* Ge2LaPt2Sc [P-3m1, no. 164], (10-10)-oriented surface, film thickness 7.6 Å: vdW-DF-C09 (remark: doubtful: it includes the strain energy of another functional's geometry) surface energy 2.0 J m⁻²